First-principles data

## Hf4NbC5 (space group C2/m)
HSE06 hybrid DFT results
density of states within about 0.4 eV of the Fermi level: 0.160 states/eV per atom

## Mn13Si3 (space group Pm-3m), neutral Si-on-Mn antisite (site 2 of 4), 32-atom cell
DFT (PBEsol) results
density of states within about 0.4 eV of the Fermi level: 1.058 states/eV per atom
spin polarisation near the Fermi level: 48.73 %
net spin moment of the cell: 11.09 μB
largest spin moment on one atom: 2.110 μB

## Ca5Ir3O12 (space group No. 189), Se dopant on an O site (4-fold site), site fraction 1/24
r2SCAN meta-GGA results
density of states within about 0.4 eV of the Fermi level: 0.534 states/eV per atom

## WNb6 (space group No. 12)
WC results
density of states within about 0.4 eV of the Fermi level: 1.239 states/eV per atom